Computed values

Calculations on Cd3MgSSe3(11-20) surface (space group R3m) (8.5 Å film) with DFT (PBEsol) yield a mean NN distance of 2.528 Å, a z_max − z_min of the slab's atomic positions of 6.984 Å and a smallest interatomic separation of 2.464 Å.

Calculations on In(001) surface (space group Fm-3m) (11.7 Å film) with DFT (PBEsol) yield a mean NN distance of 3.294 Å, a z_max − z_min of the slab's atomic positions of 9.336 Å and a smallest interatomic separation of 3.294 Å.

With DFT (PBEsol), we obtain for the (11-20) surface plane of ScP (scandium phosphide) (space group P63/mmc) (5.5 Å film) a mean NN distance of 2.524 Å, a z_max − z_min of the slab's atomic positions of 3.805 Å and a smallest interatomic separation of 2.501 Å.

With DFT (PBEsol), we obtain for CrB-type ZrSi(001) surface (9.4 Å film) a mean NN distance of 2.556 Å, a z_max − z_min of the slab's atomic positions of 7.650 Å and a smallest interatomic separation of 2.413 Å.

Calculations on a freestanding sheet of rhombohedral BN (4 layers) with rev-vdW-DF2 yield a mean NN distance of 1.451 Å, an out-of-plane distance between the outermost atoms of 9.805 Å and an average layer-to-layer distance of 3.268 Å.

With rev-vdW-DF2, we obtain for a freestanding sheet of GeSb2Te4 (space group R3m) (1 layer) a mean NN distance of 2.981 Å, an out-of-plane distance between the outermost atoms of 11.14 Å and a lattice parameter a of 4.237 Å.

With DFT (PBE), we obtain for chalcopyrite CuBS2(110) surface (3.6 Å film) a mean NN distance of 1.928 Å, a z_max − z_min of the slab's atomic positions of 2.850 Å and a smallest interatomic separation of 1.817 Å.

With DFT (PBE), we obtain for the (001) surface of Sc2AlAs3 (space group Immm) (11.5 Å film) a mean NN distance of 2.609 Å, a z_max − z_min of the slab's atomic positions of 9.874 Å and a smallest interatomic separation of 2.566 Å.

Calculations on half-Heusler BiPtLu(110) surface (space group F-43m) (11.5 Å film) with DFT-LDA yield a mean NN distance of 2.760 Å, a z_max − z_min of the slab's atomic positions of 9.669 Å and a smallest interatomic separation of 2.635 Å.

With DFT (PBE), we obtain for Bi2Sb2Te5Se(010) surface (space group Cm) (4.3 Å film) a mean NN distance of 2.771 Å, a z_max − z_min of the slab's atomic positions of 5.190 Å and a smallest interatomic separation of 2.657 Å.

Calculations on ZrGeSb(100) surface (space group P4/nmm) (7.6 Å film) with DFT (PBEsol) yield a mean NN distance of 2.764 Å, a z_max − z_min of the slab's atomic positions of 5.759 Å and a smallest interatomic separation of 2.604 Å.

Calculations on the (001) surface plane of HfTiSi4 (hafnium titanium silicide) (space group C2/m) (21.7 Å film) with DFT (PBE) yield a mean NN distance of 2.515 Å, a z_max − z_min of the slab's atomic positions of 20.01 Å and a smallest interatomic separation of 2.357 Å.

Calculations on the (110) surface of Heusler MnCo2Si (space group Fm-3m) (3.9 Å film) with DFT (PBEsol) yield a mean NN distance of 2.343 Å, a z_max − z_min of the slab's atomic positions of 2.302 Å and a smallest interatomic separation of 2.328 Å.

With DFT (PBE), we obtain for the (001) surface plane of SnSe2 (tin selenide) (space group Fd-3m) (8.3 Å film) a mean NN distance of 2.684 Å, a z_max − z_min of the slab's atomic positions of 6.004 Å and a smallest interatomic separation of 2.637 Å.

Calculations on NbSiC2(11-20) surface (space group R3m) (4.8 Å film) with DFT (PBEsol) yield a mean NN distance of 1.885 Å, a z_max − z_min of the slab's atomic positions of 3.332 Å and a smallest interatomic separation of 1.816 Å.

With r2SCAN meta-GGA, we obtain for a freestanding sheet of Ga8Se5Te3 a mean NN distance of 2.484 Å, an out-of-plane distance between the outermost atoms of 5.179 Å, a lattice parameter a of 3.898 Å, a cell parameter along the b axis of 13.43 Å and an average distance from Te to its 3 nearest neighbors of 2.645 Å.

Calculations on a sheet of CdGeI6 (space group P312) (1 layer) with PBE+D3(BJ) yield a mean NN distance of 2.807 Å, an out-of-plane distance between the outermost atoms of 3.313 Å and a lattice parameter a of 7.132 Å.

With DFT (PBE), we obtain for CSi4(110) surface (space group C2/m) (7.1 Å film) a mean NN distance of 2.072 Å, a z_max − z_min of the slab's atomic positions of 7.438 Å and a smallest interatomic separation of 1.338 Å.

Calculations on the (001) surface of Nb5Te4 (space group I4/m) (5.4 Å film) with DFT (PBEsol) yield a mean NN distance of 2.711 Å, a z_max − z_min of the slab's atomic positions of 4.066 Å and a smallest interatomic separation of 2.500 Å.

Calculations on the (10-10) surface of Ga2InN3 (space group P-3m1) (5.3 Å film) with DFT (PBEsol) yield a mean NN distance of 1.933 Å, a z_max − z_min of the slab's atomic positions of 4.057 Å and a smallest interatomic separation of 1.891 Å.

Calculations on AlGa2As2Sb(100) surface (space group I-4m2) (8.4 Å film) with DFT (PBE) yield a mean NN distance of 2.512 Å, a z_max − z_min of the slab's atomic positions of 6.883 Å and a smallest interatomic separation of 2.453 Å.

Calculations on the (11-20) surface of WC-type VN (space group P-6m2) (6.9 Å film) with DFT (PBE) yield a mean NN distance of 1.986 Å, a z_max − z_min of the slab's atomic positions of 5.276 Å and a smallest interatomic separation of 1.901 Å.

With DFT (PBE), we obtain for the (110) surface plane of Mn2NiAg intermetallic (space group P4/mmm) (4.1 Å film) a mean NN distance of 2.522 Å, a z_max − z_min of the slab's atomic positions of 2.120 Å and a smallest interatomic separation of 2.412 Å.

Calculations on the (11-20) surface plane of CdSnP2 (cadmium tin phosphide) (space group R3m) (6.3 Å film) with DFT (PBE) yield a mean NN distance of 2.505 Å, a z_max − z_min of the slab's atomic positions of 4.884 Å and a smallest interatomic separation of 2.436 Å.

Calculations on the (0001) surface plane of InGaO3 (indium gallium oxide) (space group R-3) (19.1 Å film) with DFT (PBE) yield a mean NN distance of 2.009 Å, a z_max − z_min of the slab's atomic positions of 16.98 Å and a smallest interatomic separation of 1.941 Å.

With DFT (PBEsol), we obtain for the (100) surface of BaCaZr2O6 (space group Imm2) (8.8 Å film) a mean NN distance of 2.100 Å, a z_max − z_min of the slab's atomic positions of 7.608 Å and a smallest interatomic separation of 1.903 Å.

Calculations on the (101) surface plane of AlIn intermetallic (space group P4/mmm) (10.3 Å film) with DFT (PBE) yield a mean NN distance of 2.921 Å, a z_max − z_min of the slab's atomic positions of 8.066 Å and a smallest interatomic separation of 2.764 Å.

Calculations on θ-Al2O3(001) surface (5.5 Å film) with DFT (PBEsol) yield a mean NN distance of 1.753 Å, a z_max − z_min of the slab's atomic positions of 4.281 Å and a smallest interatomic separation of 1.718 Å.

Calculations on the (010) surface plane of RhIrO4 (rhodium iridium oxide) (space group Cmmm) (12.7 Å film) with DFT (PBEsol) yield a mean NN distance of 1.947 Å, a z_max − z_min of the slab's atomic positions of 12.02 Å and a smallest interatomic separation of 1.933 Å.

With DFT (PBEsol), we obtain for the (010) surface plane of Ag2CuSn intermetallic (space group P21/m) (6.9 Å film) a mean NN distance of 2.726 Å, a z_max − z_min of the slab's atomic positions of 4.964 Å and a smallest interatomic separation of 2.636 Å.

Calculations on the (101) surface plane of CuO (copper oxide) (space group P42/mmc) (10.1 Å film) with DFT (PBEsol) yield a mean NN distance of 1.874 Å, a z_max − z_min of the slab's atomic positions of 8.582 Å and a smallest interatomic separation of 1.822 Å.

With DFT (PBEsol), we obtain for the (001) surface plane of TiO2(B) (space group C2/m) (12.5 Å film) a mean NN distance of 1.851 Å, a z_max − z_min of the slab's atomic positions of 10.87 Å and a smallest interatomic separation of 1.775 Å.